## underdense amorphous InGaZnO4 of density 5.24 g/cm³, Ga atom (bonded to 4 O; 3.76 Å from the defect) at an O vacancy holding one H (charge +1; as H on metal; the missing O was bonded to 1 In and 2 Zn; nearest metals Zn at 1.8 Å, In at 2.2 Å, Zn at 2.9 Å, Ga at 3.1 Å and Ga at 3.2 Å)
HSE06 on r²SCAN geometries results
remark: such values missed their lab check; a learned potential made the glass
⁷¹Ga quadrupolar coupling constant C_Q: 18.2 MHz